Computed values

1. Ag2In2SeS3 in C2, (20-1) surface: r²SCAN+rVV10 E_surf 0.53 J m-2